SiSe2 [I-42d] by HSE06 => computed E_gap 3.28 eV [experimental value: SiSe2 (phase not stated): band gap = 2.4 eV]